Formula  System  Functional  Remark  Quadrupole coupling C_Q of ⁶⁷Zn [MHz]
low-density a-InGaZnO₄ model with ρ = 5.24 g·cm⁻³  Zn atom (bonded to 4 O; 2.66 Å from the defect) at interstitial H (charge -1; as H on metal; nearest metals Ga at 1.6 Å, Ga at 1.8 Å, Ga at 2.6 Å, Zn at 2.7 Å and Zn at 3.4 Å)  LAK on r2SCAN geometries  such values missed their lab check; a learned potential made the glass; usually not the lowest form at this charge  20.8